{"compound": "HF/GaAs(110) (4.4 molecules nm⁻² adsorbed on the clean surface)", "system": "periodic surface cell, 1.35 nm² in area", "method": "r2SCAN+rVV10", "remark": "this method missed its lab check on level shifts", "valence band maximum of the slab's upper half relative to vacuum [eV]": -6.22, "lowest unoccupied eigenvalue of the upper half of the slab, aligned to the vacuum level [eV]": -4.65}
{"compound": "Cl-terminated Si0.5Ge0.5(100)-(2×1) (one Cl per dimer atom) after adsorption of 6.5 O atoms/nm²", "system": "periodic surface cell, 1.23 nm² in area", "method": "r2SCAN+rVV10", "remark": "a rebuilt layer, which a real surface needn't reach; one random arrangement of the alloy; this method missed its lab check on level shifts", "valence band maximum of the slab's upper half relative to vacuum [eV]": -6.09, "lowest unoccupied eigenvalue of the upper half of the slab, aligned to the vacuum level [eV]": -4.63}
{"compound": "rearranged clean β-Ga2O3(010) + 0.7 adsorbed HBr per nm²", "system": "periodic surface cell, 1.37 nm² in area", "method": "HSE06//r2SCAN+rVV10", "valence band maximum of the slab's upper half relative to vacuum [eV]": -7.79, "lowest unoccupied eigenvalue of the upper half of the slab, aligned to the vacuum level [eV]": -4.12}
{"compound": "(0001) face of low quartz (SiO2), initially adsorbate-free and closed by Si–O–Si linkages, with HF adsorbed to an areal density of 7.0 nm⁻²", "system": "periodic surface cell, 1.44 nm² in area", "method": "r2SCAN+rVV10", "remark": "a rebuilt layer, which a real surface needn't reach", "valence band maximum of the slab's upper half relative to vacuum [eV]": -8.36, "lowest unoccupied eigenvalue of the upper half of the slab, aligned to the vacuum level [eV]": -1.88}
{"compound": "initially clean α-MoO3(010) surface with 1.5 O atoms per nm² each replaced by 2 F", "system": "periodic surface cell, 1.29 nm² in area", "method": "r2SCAN+rVV10", "remark": "the slab may be too thin", "valence band maximum of the slab's upper half relative to vacuum [eV]": -9.03, "lowest unoccupied eigenvalue of the upper half of the slab, aligned to the vacuum level [eV]": -7.00}
{"compound": "hydroxylated m-HfO2(001) (7.6 bridging OH nm⁻²) after exchange of 3.8 OH nm⁻² for Br", "system": "periodic surface cell, 1.05 nm² in area", "method": "r2SCAN+rVV10", "valence band maximum of the slab's upper half relative to vacuum [eV]": -7.39, "lowest unoccupied eigenvalue of the upper half of the slab, aligned to the vacuum level [eV]": -3.37}
{"compound": "F-substituted β-Si3N4(0001) (6.0 F/nm² and 6.0 NH/nm² before substitution, 2.0 N/nm² removed, 3 F added per N removed)", "system": "periodic surface cell, 1.50 nm² in area", "method": "r2SCAN+rVV10", "remark": "a rebuilt layer, which a real surface needn't reach", "valence band maximum of the slab's upper half relative to vacuum [eV]": -6.83, "lowest unoccupied eigenvalue of the upper half of the slab, aligned to the vacuum level [eV]": -1.46}
{"compound": "HF-adsorbed fluorinated rutile TiO2(110) (rearranged, terminal + bridging F, 0.9 HF/nm²)", "system": "periodic surface cell, 1.15 nm² in area", "method": "r2SCAN+rVV10", "remark": "sensitive to the slab's thickness", "valence band maximum of the slab's upper half relative to vacuum [eV]": -9.09, "lowest unoccupied eigenvalue of the upper half of the slab, aligned to the vacuum level [eV]": -6.16}